DFT results

rhombohedral Ir₈KSr₃ in R32 / r2SCAN / ΔH_f: -0.20 eV/atom
monoclinic Al₇MnNb₇O₃₂W in Pm / r2SCAN0 / ΔH_f: -3.02 eV/atom
trigonal AsBeBr₃Mg₂ in P3̄m1 / r2SCAN / ΔH_f: -1.26 eV/atom
Ba2HfZrN4 in P4/nmm / r2SCAN / ΔH_f: -1.55 eV/atom
tetragonal NbRe₄Ta₄W in I4/mmm / r2SCAN / ΔH_f: -0.41 eV/atom
SrCaHf2O6 in R3 / r2SCAN+rVV10 / ΔH_f: -3.69 eV/atom
tetragonal ordered In₀.₈Ga₀.₂As in I4̄m2 / r2SCAN+rVV10 / ΔH_f: -0.36 eV/atom
ilmenite-type NiMnO3 in R-3 / r2SCAN+rVV10 / ΔH_f: -1.81 eV/atom
rhombohedral As₆KTi₅ in R3̄m / r2SCAN / ΔH_f: -0.94 eV/atom
rhombohedral Pt₃Te₈ in R3̄ / r2SCAN+rVV10 / ΔH_f: -0.27 eV/atom
Cr3TiS6 in P-31c / r2SCAN / ΔH_f: -1.19 eV/atom
orthorhombic AlO₃₂W₈Y₇ in Fmmm / r2SCAN+U / ΔH_f: -2.86 eV/atom